When H interstitial near the o-HfO₂(100)/a-SiO₂ interface (3.5 Å on the HfO₂ (orthorhombic) side of interface 1, bonded to 1 oxygen at charge +1 but to 3 hafnium at charge -1) is calculated with TASK (remark: one site in one model; a metastable level in HSE06; the H stays a proton, with its electrons on the stack's own atoms; the same calculation in HSE06 missed its lab check), the transition level above valence band of orthorhombic HfO2 (+1/0) is 5.21 eV and the transition level above valence band of orthorhombic HfO2 (0/-1) is 1.80 eV.

When H interstitial near the o-HfO₂(100)/a-Al₂O₃ interface (d = 0.2 Å from interface 1 into a-Al₂O₃, bonding: 1 O (q = +1), 2 Al (q = -1)) is calculated with hybrid DFT (HSE06) (remark: one site in one model; a metastable level; the H stays a proton, with its electrons on the stack's own atoms; its depth differs with its charge; this method missed its lab check), the transition level above valence band of orthorhombic HfO2 (0/-1) is 2.63 eV, the transition level below conduction band of orthorhombic HfO2 (0/-1) is 3.40 eV, the transition level above valence band of amorphous Al2O3 (0/-1) is 2.28 eV and the transition level below conduction band of amorphous Al2O3 (0/-1) is 3.15 eV.